PBEsol gives B on the Ga site (B$_{\mathrm{Ga}}$) in GaN (neutral) (remark: from a small supercell, whose images affect the defect strongly) an on-site force constant of B (softest direction) of 16.3 eV/Å², an on-site force constant of B (intermediate direction) of 16.5 eV/Å² and an on-site force constant of B (stiffest direction) of 16.5 eV/Å².